Computed values

Crystal  Symmetry  Case  Theory  Electron affinity [eV]
ordered MgS$_{0.75}$Te$_{0.25}$  P3m1  (11$\bar{2}$0) surface plane, slab thickness = 4.2 Å  rSCAN  3.03
BiSbSTe$_{2}$  C2/m  (010) surface plane, slab thickness = 4.2 Å  DFT-LDA  3.99